DFT results

The ISF lying in the (111) plane of CSi in F$\bar{4}$3m (normal strain of +3% across the plane (positive = tensile), σ$_⊥$ held at the resulting value and its work included) was studied in HSE06 on r2SCAN geometries, where its electron potential-energy step across the fault, towards the cation face equals 0.190 eV.